C4H10ClNO3 (P2_1, No. 4) by r2SCAN+rVV10 shifted to the HSE06 gap => static index of refraction (electronic only) 1.53, electronic part of the relative permittivity (ε_el) 2.34, index of refraction at 589 nm 1.54, birefringence Δn at long wavelengths 0.054, birefringence (λ = 589 nm) 0.057, Abbe no. 64
Cd2B2O5 (cadmium pyroborate) (P-1, No. 2) by r2SCAN shifted to the HSE06 gap => static index of refraction (electronic only) 1.75, electronic part of the relative permittivity (ε_el) 3.07, index of refraction at 589 nm 1.77, birefringence Δn at long wavelengths 0.080, birefringence (λ = 589 nm) 0.085, Abbe no. 51
RbScTiBr6 (C2/c, No. 15) by r2SCAN+U+rVV10 shifted to the HSE06 gap => static index of refraction (electronic only) 1.82, electronic part of the relative permittivity (ε_el) 3.30, index of refraction at 589 nm 1.93, birefringence Δn at long wavelengths 0.042, birefringence (λ = 589 nm) 0.128, photon energy hν at the 1 per micron onset of direct absorption 2.25 eV
In(NH3)3Cl3 (P-1, No. 2) by r2SCAN+rVV10 shifted to the HSE06 gap => static index of refraction (electronic only) 1.68, electronic part of the relative permittivity (ε_el) 2.82, index of refraction at 589 nm 1.70, birefringence Δn at long wavelengths 0.013, birefringence (λ = 589 nm) 0.014, Abbe no. 47
LiBaYS3 (Cmcm, No. 63) by r2SCAN shifted to the HSE06 gap => static index of refraction (electronic only) 2.24, electronic part of the relative permittivity (ε_el) 5.02, index of refraction at 589 nm 2.34, birefringence Δn at long wavelengths 0.051, birefringence (λ = 589 nm) 0.065, Abbe no. 16
wurtzite AlP (P63mc) by r2SCAN shifted to the HSE06 gap => static index of refraction (electronic only) 2.71, electronic part of the relative permittivity (ε_el) 7.34, index of refraction at 589 nm 2.90, birefringence Δn at long wavelengths 0.047, birefringence (λ = 589 nm) 0.063, Abbe no. 13 [lab value: AlP (F-43m): refractive index 3.03 (near band-gap wavelength); AlP (sphalerite, F-43m): electronic permittivity 7.5 (derived from refractive index measurements)]
Ba4UTi3O12 (I4/mmm) by r2SCAN+U shifted to the HSE06 gap => static index of refraction (electronic only) 2.35, electronic part of the relative permittivity (ε_el) 5.54, index of refraction at 589 nm 2.14, birefringence Δn at long wavelengths 0.200, birefringence (λ = 589 nm) 0.205, photon energy hν at the 1 per micron onset of direct absorption 1.46 eV
CdCrPuO6 (P-31c, No. 163) by r2SCAN shifted to the HSE06 gap => static index of refraction (electronic only) 2.69, electronic part of the relative permittivity (ε_el) 7.24, index of refraction at 589 nm 2.21, birefringence Δn at long wavelengths 0.591, birefringence (λ = 589 nm) 0.508, photon energy hν at the 1 per micron onset of direct absorption 1.69 eV
Li2HgSnF8 (Cmmm) by r2SCAN shifted to the HSE06 gap => static index of refraction (electronic only) 1.52, electronic part of the relative permittivity (ε_el) 2.30, index of refraction at 589 nm 1.53, birefringence Δn at long wavelengths 0.081, birefringence (λ = 589 nm) 0.088, Abbe no. 60
CsGdZnSe3 (Cmcm, No. 63) by r2SCAN+rVV10 shifted to the HSE06 gap => static index of refraction (electronic only) 2.31, electronic part of the relative permittivity (ε_el) 5.32, index of refraction at 589 nm 2.44, birefringence Δn at long wavelengths 0.121, birefringence (λ = 589 nm) 0.158, Abbe no. 12
K3NaAg2As2 (Pm, No. 6) by r2SCAN+rVV10 shifted to the HSE06 gap => static index of refraction (electronic only) 2.69, electronic part of the relative permittivity (ε_el) 7.24, index of refraction at 589 nm 3.67, birefringence Δn at long wavelengths 0.502, birefringence (λ = 589 nm) 1.463, photon energy hν at the 1 per micron onset of direct absorption 1.98 eV
CsIn2CrF6 (Pnnm, No. 58) by r2SCAN+U shifted to the HSE06 gap => static index of refraction (electronic only) 1.75, electronic part of the relative permittivity (ε_el) 3.06, index of refraction at 589 nm 1.80, birefringence Δn at long wavelengths 0.053, birefringence (λ = 589 nm) 0.059, Abbe no. 20
ZnInAlF6 (Imma, No. 74) by r2SCAN shifted to the HSE06 gap => static index of refraction (electronic only) 1.62, electronic part of the relative permittivity (ε_el) 2.64, index of refraction at 589 nm 1.66, birefringence Δn at long wavelengths 0.037, birefringence (λ = 589 nm) 0.049, Abbe no. 26
Ag2MgSnSe4 (I-4, No. 82) by r2SCAN+rVV10 shifted to the HSE06 gap => static index of refraction (electronic only) 2.63, electronic part of the relative permittivity (ε_el) 6.93, index of refraction at 589 nm 2.96, birefringence Δn at long wavelengths 0.014, birefringence (λ = 589 nm) 0.101, photon energy hν at the 1 per micron onset of direct absorption 1.44 eV
FrLiI2 (P4/nmm, No. 129) by r2SCAN+rVV10 shifted to the HSE06 gap => static index of refraction (electronic only) 1.84, electronic part of the relative permittivity (ε_el) 3.38, index of refraction at 589 nm 1.88, birefringence Δn at long wavelengths 0.016, birefringence (λ = 589 nm) 0.019, Abbe no. 27
TbDyI6 (C2) by r2SCAN+rVV10 shifted to the HSE06 gap => static index of refraction (electronic only) 2.09, electronic part of the relative permittivity (ε_el) 4.37, index of refraction at 589 nm 2.18, birefringence Δn at long wavelengths 0.034, birefringence (λ = 589 nm) 0.046, Abbe no. 15